First-principles data

formula & system & theory & remark & stable defect charge state q from VBM to CBM of Si [e] \\
\hline
Si dangling bond (backed by two O and one Si) with P in place of the Si near the interface of SiO2 on Si(111) & depth in a-SiO₂ = 1.4 Å, relative to interface 1 & hybrid DFT (HSE06) & one site in one model; shallow levels aren't counted & 0.00 \\